Calculated properties

When Zr3O4 (Fmmm) is calculated with HSE, the electronic DOS in a window of about ±0.4 eV centered on the Fermi energy is 0.179 states/eV per atom.
We ran r2SCAN+SOC on Ba2MgAu (P4/mmm, #123) and found that its mean atomic volume is 36.3 Å³ per atom.
We ran r²SCAN on MgYZn (P-62m, #189) and found that its unit-cell parameter a is 7.516 angstrom, its cell length c is 4.155 angstrom, its density ρ is 4.376 g/cc, its mean NN distance is 2.902 angstrom and its min. internuclear distance is 2.773 angstrom.
When the neutral boron interstitial in In3S4 (P-1, #2) (In-rich limit, 35-atom supercell) is calculated with r2SCAN+D3(BJ), the formation enthalpy is 1.48 eV.
When a neutral missing oxygen atom (4-fold site) in Pm2O3 (P-3m1, #164) (supercell size: 30 atoms) is calculated with DD-RSH-CAM (remark: 4f levels left out), the computed widest gap in the density of states around EF is 3.795 eV and the computed energy gap between occupied and unoccupied states is 2.105 eV.
When a neutral missing copper atom (next to 10 Cu and 2 Sn) in Cu8Sn (I4/mmm, #139) (supercell size: 27 atoms) is calculated with r²SCAN, the electronic DOS in a window of about ±0.4 eV centered on the Fermi energy is 0.297 states/eV per atom.
When a tin substitutional on chromium in KCrO2 (C2/m, #12) (1 out of 8) is calculated with LDA+U, the largest single-site spin moment (m_max) is 2.908 μ_B.
When the Ca2Mg3La (110) surface (P4/mmm, #123) (film thickness 11.0 Å) is calculated with HSE, the computed energy gap is 0.00 eV.
When neutral antisite copper on the aluminum sublattice (site 2 of 3) in CuAl5 (P-6m2, #187) (Cu-rich limit, 24-atom supercell) is calculated with LDA (remark: doubtful: it includes the strain energy of another functional's geometry), the formation enthalpy is 0.00 eV.
We ran r²SCAN on Ag4Cu (I4/m, #87) and found that its mean atomic volume is 16.2 Å³ per atom.
We ran PBEsol+DMFT on a carbon substitutional on nitrogen (site 8 of 8) in W3Mo3Cr2N8 (P3m1, #156) (C doping level: 12.5%) (remark: doubtful: differences from other cells or methods may come from unequal k-meshes, smearings or other settings) and found that its maximum PM-phase persistent d-shell moment is 0.693 μ_B and its largest instantaneous d-shell magnetic moment is 2.021 μ_B.
We ran r²SCAN on the anticotunnite Mg2Si (010) surface (film thickness 6.3 Å) and found that its surface energy per unit area is 1.00 J/m^2.